Task: estimate the OFR2 result for Hg3ZnS2Te2 (space group P3m1) (-2.4% biaxial strain in the (0001) plane).
Answer: energy relative to the unstrained cell 9.169 meV/atom and mean in-plane stress, positive in tension -2.088 GPa

Q: What does PET-OMat-S (machine-learned potential) give for CsRbK2Pt2Te4 (space group C2) (+1% biaxial strain in the (010) plane)?
A: The energy relative to the unstrained cell is 1.352 meV/atom and the mean in-plane stress, positive in tension is 0.593 GPa.

Task: estimate the MACE-MPA-0 (machine-learned potential) result for CuGaTi₂O₆ (space group R3) (ε_biax = -3.6% in the (101̄0) plane).
Answer: energy relative to the unstrained cell 22.61 meV/atom and mean in-plane stress, positive in tension -9.634 GPa

Task: estimate the PBEsol result for VSe (space group P6₃/mmc) (uniaxial strain ε = +0.8% along [11̄00]) (remark: not the ground state).
Answer: computed band gap 0.00 eV

Task: estimate the r²SCAN result for Ti5Al3C (space group P63/mcm).
Answer: volume 15.3 Å³/atom

Q: What does WC give for CsCl-type CuZr?
A: The density of states within about 0.2 eV of the Fermi level is 1.367 states/eV per atom and the mean Fermi velocity is 2.979 10⁵ m/s.

Q: What does PET-OMAD-S (machine-learned potential) give for Sn3SeTe2 (space group P-3m1) (+1% uniaxial strain along [0001])?
A: The volume is 29.4 Å³/atom.

Q: What does r²SCAN give for SrCdW₂O₈ (space group I4̄)?
A: The electron effective mass is 0.94 m_e.

Q: What does r²SCAN give for Ta2Mn2FeAl (space group Cmcm)?
A: The density of states within about 0.4 eV of the Fermi level is 0.704 states/eV per atom, the spin polarisation near the Fermi level is 30.33 % and the largest spin moment on one atom is 1.758 μB.

Task: estimate the HSE06+D3 result for C₄H₂₀B₄Cl₂P₂O₆ (space group P1̄) (remark: doubtful).
Answer: hole mass (harmonic mean over directions) 3.990 m_e

Task: estimate the SOGGA11 result for YSc₂GaN₄ (space group Cm).
Answer: electron effective mass 0.33 m_e

Task: estimate the r²SCAN+rVV10 result for Al₂P₂SnO₈ (space group P3̄).
Answer: formation energy -2.00 eV/atom

Task: estimate the PBEsol result for Ac₂S₂Te (space group P3̄m1).
Answer: lattice constant a 4.845 Å, lattice constant c 7.887 Å, density 6.687 g/cm³ and mean distance to the nearest neighbour 3.020 Å

Task: estimate the r²SCAN result for Sc₂GaAl₂N₅ (space group I4̄m2).
Answer: electron effective mass 0.83 m_e

Task: estimate the r²SCAN+rVV10 result for LiZrPdAl (space group P4/nmm).
Answer: density of states within about 0.4 eV of the Fermi level 0.350 states/eV per atom

Q: What does LDA give for PdIr₂Si₂ (space group P3̄m1)?
A: The formation energy is -0.58 eV/atom.

Q: What does r²SCAN give for InGa₃Al₃Sb₇ (space group R3m)?
A: The hole mass (harmonic mean over directions) is 0.135 m_e, the shear modulus (Hill average) is 31.45 GPa, the Young's modulus (Hill average) is 78.65 GPa, the elastic constant C11 is 99.12 GPa and the elastic constant C12 is 31.27 GPa.

Task: estimate the LDA result for Ba₂FeTaO₆ (space group P4/mmm) (ε_biax = -1.6% in the (001) plane) (remark: not the ground state).
Answer: density of states within about 0.2 eV of the Fermi level 0.231 states/eV per atom, spin polarisation near the Fermi level -51.32 % and largest spin moment on one atom 3.172 μB

Task: estimate the LDA result for Sc₄FeIr (space group P4/mmm) (remark: doubtful: it includes the strain energy of another functional's geometry).
Answer: formation energy -0.42 eV/atom

Task: estimate the HSE06 result for Cs₂ZrI₃Cl₃ (space group Fmm2).
Answer: volume 41.9 Å³/atom

Q: What does r²SCAN give for Sn3Pb3S2Te4 (space group Pm) (-1% uniaxial strain along [100])?
A: The volume is 31.5 Å³/atom.

Q: What does PBEsol+D3(BJ) give for Mg₄In₃Ga (space group P4/mmm)?
A: The formation energy is -0.15 eV/atom.

Q: What does PBEsol give for CuIn₃P₂Te₂ (space group P4̄m2)?
A: The bulk modulus is 58 GPa.

Task: estimate the PBEsol result for HfSn₂TiS₈ (space group C2/m).
Answer: volume 22.0 Å³/atom

Task: estimate the PBEsol+SOC result for Cu₂MnSiS₃Se (space group Cm).
Answer: largest spin moment on one atom 4.207 μB and largest orbital moment on one atom, in size 0.005 μB

In experiments on CdS (wurtzite, P63mc), the band gap is 2.42 eV (at Γ).
Task: estimate the MN15-L result for CdS (space group P3m1).
Answer: computed band gap 1.75 eV

Task: estimate the N12-SX result for C₅FeO₅ (space group C2/c) (P = 4 GPa).
Answer: computed band gap 4.71 eV

Q: What does GLLB-SC give for ScPS₄ (space group P1̄) (ε_biax = -2.25% in the (001) plane) (remark: doubtful)?
A: The hole mass (harmonic mean over directions) is 1.232 m_e.

Q: What does PET-MAD-S 1.6 (machine-learned potential) give for Ni₂Cu₂Al₃ (space group I4mm) (ε_biax = +1.2% in the (001) plane)?
A: The energy relative to the unstrained cell is 1.592 meV/atom and the mean in-plane stress, positive in tension is 1.834 GPa.

Task: estimate the rSCAN result for tetragonal ZrO₂ (remark: doubtful).
Answer: hole mass (harmonic mean over directions) 1.532 m_e

Q: What does r²SCAN give for Pt₃Mg₇ (space group Im3̄m)?
A: The formation energy is -0.63 eV/atom.

Task: estimate the r²SCAN result for ScAlTa₂O₈ (space group P2).
Answer: computed smallest direct gap 4.336 eV